Computed values

PET-OMat-S (machine-learned potential) predicts that NbTiN₂ in P2/m (under biaxial strain of +1.6% in the (001) plane, other dimensions fixed) has a strain energy per atom of 9.768 meV per atom and a mean in-plane normal stress in the tension-positive convention of 9.239 GPa.